Simulation summary

monoclinic MgCdSSe (space group #8), neutral selenium vacancy (V_Se) (next to 3 Cd and 1 Mg), 36-atom cell
functional: r2SCAN
mean outward displacement of first-shell atoms from the defect site: -0.356 Å
max. displacement of host atoms: 0.634 Å